First-principles data

At the r2SCAN+rVV10 level, BaTiO3 (perovskite, 8 f.u.) with 1 Mg-for-Ti and 2 Nb-for-Ti substitutions (lowest in energy of the arrangements tried, relaxed to σij = 0, Cm space group) (remark: not checked against measurements) shows an effective coordination number of Mg of 6, a maximum magnesium offset with respect to its site in the ideal structure of 0.03 Å, a mean distance between niobium and its coordinating neighbours of 1.989 Å, a smallest nearest-neighbor distance around Nb of 1.934 Å, an effective coordination number of Nb of 5.8 and a maximum niobium offset with respect to its site in the ideal structure of 0.09 Å.